crystal; symmetry; functional; excess of the least direct gap over the band gap by DD-r2SCANH [eV]
TlTeF5; Pnma, #62; DD-r2SCANH with spin-orbit coupling; 0.29